r²SCAN run on WMoC2 (Pmm2), face: (1 0 0) finished: surface energy of the most stable (100) termination = 3.60 J m-2, work function of the most stable (100) termination = 4.90 eV